DFT results

- orthorhombic CrSI [Pmmn, No. 59]: r2SCAN+rVV10 saturation magnetisation μ_0M_s 0.46 T